DFT results

- HfZrTiPtS$_8$ [P2/m]: optB88-vdW (remark: doubtful: it includes the strain energy of another functional's geometry) E$_{form}$ -1.4 eV/atom
- Au$_6$Ni$_5$ [Immm]: r2SCAN E$_{form}$ 0.1 eV/atom
- WC [P4/nmm]: RPA@r²SCAN E$_{form}$ 0.2 eV/atom; vs experimental value: WC (simple hexagonal metal sublattice, P-6m2): formation enthalpy = -41 kJ/mol (298 K)
- WSeBr$_2$I$_2$ [P1]: rev-vdW-DF2 E$_{form}$ -0.5 eV/atom
- ScSiGe [Cmcm]: PBEsol E$_{form}$ -0.5 eV/atom
- TiWCo$_5$RuAl$_4$ [Pmmm]: PBEsol E$_{form}$ -0.5 eV/atom
- MoPt3 [P63/mmc]: r2SCAN E$_{form}$ -0.3 eV/atom
- BiSeI [P2$_1$/m]: SevenNet-0+D3(BJ) (machine-learned potential) (remark: doubtful: it relaxed to a cell whose proportions differ from the given one's by over 8%) E$_{form}$ -0.6 eV/atom; vs experimental value: BiSeI (Pnma): formation enthalpy = -27.2 kcal/mol (vapour pressure measurement)
- VMo$_2$ [P2$_1$/m]: MS0 E$_{form}$ -0.1 eV/atom
- Ti$_5$In$_2$ [C2/m]: PET-OMat-S (machine-learned potential) E$_{form}$ -0.1 eV/atom
- Ti$_2$Co$_4$IrPt [P4/mmm]: MACE-MPA-0 (machine-learned potential) E$_{form}$ -0.5 eV/atom
- WRh$_3$ [I4/mmm]: HSE06 E$_{form}$ -0.3 eV/atom